formula, symmetry, functional, shear elastic modulus [GPa], modulus of elasticity [GPa], Poisson's ratio (μ), mass density [g/cm^3], bulk modulus −V(∂P/∂V) [GPa], Ranganathan–Ostoja-Starzewski anisotropy index
Au3ScBa2Sb4, "P-4m2, No. 115", r²SCAN+rVV10, 20.5, 55.5, 0.36, 8.55, 64.5, 0.26
WErC2, "Pnma, No. 62", r2SCAN meta-GGA, 128, 322, 0.26, 12.3, 223, 0.07
Al3AuCuNiZr3, "P-6, No. 174", r2SCAN meta-GGA, 74.7, 191, 0.28, 7.33, 142, 0.66
In6AuSr, "P4/mmm, No. 123", r2SCAN meta-GGA, 15.0, 40.8, 0.36, 7.50, 48.8, 0.36
Bi4Ir, "R-3m, No. 166", r²SCAN+rVV10, 8.8, 24.1, 0.37, 10.7, 27.0, 1.2
In3AgAs2Te2, "P-4m2, No. 115", r²SCAN+rVV10, 18.8, 50.3, 0.34, 5.80, 51.5, 0.58
AuAg4Pd5, "P4/mmm, No. 123", r2SCAN meta-GGA, 43.8, 119, 0.36, 12, 146, 1.3
C14H12Co3N2O12, "P-1, No. 2", r²SCAN+rVV10, 22.3, 57.1, 0.28, 2.44, 37.8, 2.0
Ga2Pd2Ca3, "Pbcm, No. 57", r2SCAN meta-GGA, 27.4, 71.1, 0.30, 4.97, 58.6, 0.31
Ir2Y5Sb, "I4/mcm, No. 140", r2SCAN meta-GGA, 24.5, 65.7, 0.34, 7.78, 67.4, 0.46
Ga3PtMg, "I4mm, No. 107", r2SCAN meta-GGA, 27.4, 74.4, 0.36, 8.06, 87.0, 1.8
Ru2MnY2, "Immm, No. 71", r2SCAN meta-GGA, 35.6, 96.0, 0.35, 7.19, 104, 0.20